1. interfacial Ru replacing Ni in the CSL-matched NiAl(110)/AlN(000-1) interface with N-terminated wurtzite AlN, one solute per 0.93 nm² of interface, lattice-matched at 8:11 surface cells with a 12.4° twist, mismatch strain of 3.7% and -2.7% taken up by AlN: r²SCAN (remark: not checked against measurements; an idealized interface, with no sites tried inside the AlN; the conductor would break within itself first) free surface segregation energy, bulk NiAl substitutional site → NiAl fracture surface (negative when surface-bound) -0.01 eV
2. Co in place of Al at the NiAl(110) / TaN(0001) (WC-type, Ta-terminated) coincidence interface, one solute per 1.51 nm² of interface, lattice-matched at 13:20 surface cells with a 16.1° twist, mismatch strain of 1.5% and -0.6% taken up by TaN: r²SCAN (remark: not checked against measurements; an idealized interface, with no sites tried inside the TaN; the host has moments that may be an artifact; its electronic state is unsure; the conductor would break within itself first) FS segregation energy on the TaN side of the fracture with respect to substitutional solute in bulk NiAl (negative favors segregation) 1.13 eV
3. W substituting for Ni at the Σ3 (112)[1-10] symmetric tilt grain boundary in CsCl-type NiAl, one solute atom per 0.80 nm²: r²SCAN (remark: not checked against measurements) free-surface segregation energy ΔE_seg^FS in NiAl, relative to the solute on a substitutional bulk site, for the most stable site on either fracture surface (negative = segregation favored) -0.38 eV